Simulation summary

At the DFT (r2SCAN) level, Ti2WRh9 [No. 160] shows a shear modulus of 140 GPa and a Young's modulus of 359 GPa. According to r2SCAN+rVV10, HgGa4As4S [No. 160] has a magnetic moment of 0.00 μB/atom. At the DFT (r2SCAN) level, a (112) slab of Pd5InAs [No. 123] (remark: on (112), with the saddle 0.71 eV below the gas) shows a barrier to splitting gaseous H2S in r2SCAN of 0.00 eV. At the RPBE level, a (010) slab of Mo2BC [No. 63] shows an adsorption energy of O by RPBE of 0.01 eV, an adsorption energy of C by RPBE of 2.80 eV and an adsorption energy of C less that of O by RPBE of 2.79 eV. At the DFT (r2SCAN) level, Hf5Ru3 [No. 123] shows a density of 13.78 g/cm³, an energy above competing phases of 45 meV/atom, a cohesive energy of 6.94 eV/atom and a states at Fermi level of 0.61 per eV per atom. According to DFT (r2SCAN), a (1-21) slab of Pd13Si2 [No. 2] has a work function of 5.00 eV. At the DFT (r2SCAN) level, Sr6P3N [No. 167] shows a magnetic moment of 0.00 μB/atom. According to DFT (r2SCAN), a neutral oxygen monovacancy (V_{O}) in CuTaO3 [No. 12] (O-rich) has a formation energy of 5.02 eV.